First-principles data

1. IrSnSe4 (space group C2/m): optB88-vdW density of states within about 0.4 eV of the Fermi level 0.606 states/eV per atom